First-principles data

Calculations on carbon-for-tellurium substitution paired with a neighbouring tellurium vacancy within the same tellurium sublayer of free-standing 1L 2H-MoTe2 with HSE06 hybrid DFT (remark: a lower bound, as the guest's own compounds aren't counted; not checked against measurements) yield a neutral-defect formation energy (molybdenum-rich, C from graphite) of 4.29 eV and a neutral-defect formation energy (tellurium-rich, C from graphite) of 5.29 eV.
With HSE06 hybrid DFT, we obtain for OH on Se's site in free-standing monolayer GeSe (puckered) (remark: not checked against measurements) a formation energy when neutral (from O2 gas, H2 gas and solid Se) of -0.60 eV.
Calculations on the F adatom adsorbed above the outer Se atomic plane of free-standing monolayer Janus 2H-WSSe with rev-vdW-DF2 (remark: a carrier spreads over the cell; its spin or shape changed in this method; not checked against measurements) yield an E_form (neutral, from F2 gas) of -0.76 eV.
Calculations on a 2% biaxially compression-strained free-standing 2H-WSe2 monolayer carrying a single F adatom with rev-vdW-DF2 (remark: a carrier spreads over the cell; its spin or shape changed in this method; not checked against measurements) yield an E_form (neutral, from F2 gas) of -0.80 eV.
Calculations on As on Se's site in free-standing monolayer 1T-SnSe2 with r²SCAN+rVV10 (remark: a lower bound, as the guest's own compounds aren't counted; not checked against measurements) yield a Sn-rich formation energy for charge state q = 0, with arsenic supplied from solid As of 1.38 eV and a Se-rich formation energy for charge state q = 0, with arsenic supplied from solid As of 1.93 eV.